Computed values

Calculations on an O vacancy with Mg in place of Hf beside it near the interface of amorphous HfO2 on amorphous SiO2 (at a depth of 1.2 Å in amorphous HfO2 from interface 1) with DFT-HSE06 (remark: one site in one model; a metastable level; the glass itself may hold the carrier; a nearby site is lower; a lower state of another sort isn't counted; this method missed its lab check) yield an E(0/-1) − E_V, with E_V of amorphous HfO2 of 5.26 eV. Calculations on the reactant complex of the gas-phase protolysis Mo((CH3)3CN)2(N(CH3)2)2 + HCOOH → Mo((CH3)3CN)2(N(CH3)2)(HCOO) + HN(CH3)2 (singlet state) with PBE0-D3(BJ)//ωB97X-D3(BJ) (remark: not checked against measurements) yield a ΔH_298 with respect to the isolated reactants of -47.8 kJ/mol. Calculations on a Mn-for-Ga substitution complexed with a Ga vacancy defect in wurtzite GaN (charge 0, spin 5/2, about Cs symmetry, nucleus: Ga with 4 N at 1.93 to 1.95 Å, 4.51 Å from the atom with the most spin, mean of 2 alike) with DFT-HSE06 (remark: may be spin-contaminated) yield a ⁶⁹Ga nuclear quadrupole coupling eQV_zz/h of 11.1 MHz, an asymmetry parameter η of 0.24, a net unpaired spin inside the atomic Voronoi polyhedron of -0.005 electrons, a local s-channel spin population (PAW-sphere projection) of -0.006 electrons, a net p-electron spin within the atom's projector augmented-wave sphere of -0.011 electrons and an atomic d spin population ρ_d (PAW sphere) of 0.009 electrons. Calculations on a Ga atom (bonded to 4 O; 3.91 Å from the defect) at an O vacancy holding one H (charge -1; as H on metal; the missing O was bonded to 3 Ga; nearest metals Ga at 1.7 Å, Ga at 1.7 Å, Ga at 2.0 Å, Ga at 3.3 Å and Ga at 3.3 Å) in a-Ga2O3 with DFT-r2SCAN (remark: not checked against measurements; a learned potential made the glass; metals trap two of the electrons; without the cell's charged background, about 0.2 eV higher per unit of positive charge; with the core hole its sign may differ) yield an initial-state chemical shift of the Ga 1s binding energy from its mean in the defect-free film of -0.07 eV and a defect-induced initial-state shift in the Ga 1s binding energy of the same atom of -0.15 eV. With DFT-r2SCAN, we obtain for cleavage fracture on (11-20) planes in hexagonal Y (space group P63/mmc) (interlayer spacing 1.84 Å at the cleavage plane) (remark: a lower, probably false magnetic state was set aside) a number of broken bonds per unit area of 33.0 per nm² and a P-wave modulus perpendicular to the plane of 78 GPa. Calculations on WCl5 on clean monoclinic HfO2(001) (not dissociated, surface concentration 0.95E14 cm-2) with r²SCAN+rVV10 (remark: the surface is metastable, as it has a lower form; at best metastable, as a reacted form is lower in r2SCAN+rVV10) yield an E_def,surf of 2.13 eV, a molecular deformation energy on adsorption of 1.37 eV, an interaction energy between the distorted adsorbate and distorted surface of -7.42 eV, an adsorption energy contribution from nonlocal vdW correlation of -0.80 eV, a change in zero-point vibrational energy on adsorption of 0.04 eV and an ω_max of the adsorbate (harmonic) of 393 cm^-1. Calculations on an antipolar Pbca ZrO2 (001) slab in vacuum (6 cation layers) (2 O replaced with 2 NH per face per 53 Å² surface unit cell, indices based on a 10.1 × 5.3 × 5.1 Å unit cell) with r²SCAN+rVV10 (remark: not checked against measurements; sensitive to the arrangement of H; the k-mesh can miss a band edge) yield an IP (average of both sides) of 6.50 eV, an EA (average of both surfaces) of 2.81 eV and a calculated electronic band gap (counting any surface states) of 3.7 eV. Calculations on SiH4* dissociation into SiH3* and H* on the Si-terminated (112) surface of tetragonal WSi2 with 16.9 preadsorbed F atoms per nm² (supercell area of 1.24 nm²) with optB88-vdW//rev-vdW-DF2 (remark: the same calculation in rev-vdW-DF2 missed its lab check on clean surfaces' barriers; the surface itself rearranges; the layer has a lower arrangement that the search missed; the layer rearranges into a higher form than its reference, and a lower one may exist; may include a further rebuilding of the surface) yield an E_a from the adsorbed reactant of 1.80 eV.